First-principles data

According to r2SCAN, monoclinic Hf<sub>6</sub>C<sub>5</sub> [No. 12] has a mean Bader charge (Hf) of 1.81 e and a mean Bader charge (C) of -2.17 e.

At the r2SCAN+rVV10 level, monoclinic AgK<sub>5</sub>Br<sub>6</sub> [No. 12] shows a distance to the next valence band of 0.01 eV.

According to r2SCAN, orthorhombic NiCo<sub>6</sub>Ti<sub>5</sub> [No. 71] has an elastic constant (C11) of 285 GPa, an elastic constant (C12) of 118 GPa, an elastic constant (C13) of 79.2 GPa, an elastic constant (C22) of 265 GPa, an elastic constant (C23) of 119 GPa and an elastic constant (C33) of 273 GPa.

According to r2SCAN, trigonal TiHf<sub>3</sub>Sb<sub>2</sub>P<sub>2</sub> [No. 156] has a resistivity times mean free path along worst axis of 56.1 ×10⁻¹⁶ Ω m².